Computed values

## NaCaSbO4(1 1 2) in Pnma
r2SCAN meta-GGA results
ionization potential: 5.38 eV